Computed values

formula & space group & system & method & remark & electronic density of states near the Fermi level (within about 0.2 eV) [states/eV per atom] \\
\hline
(001)-oriented orthorhombic WPt3 surface & #59 & thickness t = 9.7 Å & DFT-PBEsol & - & 0.704 \\
tetragonal Ti3Zn2Ga & #123 & - & r²SCAN+SOC & - & 0.910 \\
YAu2Ga2 & I4/mmm & (100) surface, 4.0 Å film & DFT-HSE06 & - & 0.525 \\
(110)-oriented tetragonal Cu4Zn5 surface & #139 & thickness t = 11.2 Å & DFT-r2SCAN & doubtful & 0.240 \\